{"formula": "AlGa3As2P2", "sg": "Cm", "xc": "PBE+D4", "average volume per atom [A^3/atom]": 21.5}